HSE06 gives Ta at an interstitial site in HZO in P-1 (atomically ordered alloy) a Ta–O nearest-neighbour bond length for charge 0 of 2.05 Å.